trigonal Cs₃NaO₈W₂ (P3̄m1)
functional: MGGAC
remark: doubtful
hole mass (harmonic mean over directions): 4.889 m_e

trigonal IO₆PbSc (P312)
functional: WC
hole mass (harmonic mean over directions): 0.592 m_e

orthorhombic AsBiK₂Li₄ (Pmm2)
functional: LDA
remark: doubtful: the gap is so narrow that the bands may be inverted
hole mass (harmonic mean over directions): 0.171 m_e

rhombohedral O₈PbRb₂Se₂ (R3̄m)
functional: r2SCAN
hole mass (harmonic mean over directions): 2.786 m_e

tetragonal AlGa₆N₈Sc (P4̄2m)
functional: r2SCAN
remark: doubtful
hole mass (harmonic mean over directions): 0.664 m_e

Sr3Lu2O5Te (P4/mmm)
functional: r2SCAN
remark: doubtful
hole mass (harmonic mean over directions): 0.712 m_e

rhombohedral B₂CdO₆Ti (R3̄)
functional: PBEsol
hole mass (harmonic mean over directions): 1.083 m_e
shear modulus (Hill average): 65.75 GPa
Young's modulus (Hill average): 172.1 GPa
elastic constant C11: 324.5 GPa
elastic constant C12: 120.8 GPa

NaGaSe2 (R-3m)
functional: r2SCAN
hole mass (harmonic mean over directions): 0.498 m_e

monoclinic Cr₃Rb₃S₅Se (Cm)
functional: r2SCAN
hole mass (harmonic mean over directions): 2.544 m_e
highest zone-centre vibration of the computed cell: 326.0 cm⁻¹
largest spin moment on one atom: 2.995 μB
energy of mixing from RbCrSe2 and RbCrS2 in the R3m structure: 3.218 meV/atom

monoclinic AlBiS₃ (P2₁/m)
functional: PBEsol
hole mass (harmonic mean over directions): 0.478 m_e
shear modulus (Hill average): 21.72 GPa
Young's modulus (Hill average): 55.87 GPa
Poisson's ratio (Hill average): 0.286
longitudinal speed of sound in a polycrystal: 3.885 km/s

monoclinic Ag₂S₃Si (C2/c)
functional: AK13
hole mass (harmonic mean over directions): 1.543 m_e

tetragonal Ge₂InNbO₈ (I4̄m2)
functional: LDA
remark: doubtful
hole mass (harmonic mean over directions): 2.711 m_e